Simulation summary

With LAK on r2SCAN geometries, we obtain for an O atom (bonded to 1 In and 2 Ga; 3.79 Å from the defect) at an O vacancy holding one H (charge +1; as H on metal; the missing O was bonded to 2 In, 1 Ga and 1 Zn; nearest metals Ga at 1.7 Å, Zn at 2.0 Å, In at 2.6 Å, In at 2.9 Å and Ga at 3.2 Å) in a-InGaZnO₄ at a low density of 5.53 g/cm³ (remark: such values missed their lab check; a learned potential made the glass) a nuclear quadrupole coupling constant C_Q of ¹⁷O of 5.16 MHz.